Simulation summary

compound; space group; theory; shear modulus [GPa]; E-modulus [GPa]
Tm2V2O7; Fd-3m; r2SCAN+U; 105; 272
WOs3Ir3; P63/m; r2SCAN; 238; 596
trigonal rubidium aluminum tungstate (RbAlW2O8); P-3m1; r2SCAN; 30; 72
rhombohedral Hf2N5NbRbZr; R3m; r2SCAN; 102; 258
rhombohedral CuGd15O24; R-3; r2SCAN; 55; 147
monoclinic CdPb2S3; P21/m; r2SCAN+rVV10; 27; 71
tetragonal Al4O12Sr7Te; P4/mmm; r2SCAN; 71; 175
tetragonal Ba3O7Ru2; I4/mmm; r2SCAN; 68; 175